Calculated properties

| compound | space group | system | functional | V/N [Å³/atom] |
|---|---|---|---|---|
| BaMgSn | P4/nmm, no. 129 | - | r²SCAN | 33.2 |
| CoSi | Pnma | +1% uniaxial strain along [010] | optB86b-vdW | 11.6 |